O₁₆ThTi₇ in P1, (111)-oriented surface / r²SCAN / E_surf 0.99 J/m^2
Al₄RhSi₂Tb₂ in I4/mmm, (001)-oriented surface / r²SCAN / E_surf 1.07 J/m^2
weberite-type La₃O₇Ta, (101)-oriented surface / r²SCAN (remark: may be polar) / E_surf 1.14 J/m^2
bismuth arsenide in R3m, (011̄5)-oriented surface / r²SCAN / E_surf 0.36 J/m^2
Cu₂SnTe₄Tl₂ in Ibam, (123)-oriented surface / r2SCAN+rVV10 / E_surf 0.36 J/m^2
BaF₆Mg₂ in P4/mmm, (101)-oriented surface / r²SCAN (remark: may be polar) / E_surf 0.83 J/m^2
Br₄GdNa in P2/c, (010)-oriented surface / r2SCAN+rVV10 / E_surf 0.22 J/m^2
Ba₃NSn in P4/mmm, (211)-oriented surface / r²SCAN / E_surf 0.41 J/m^2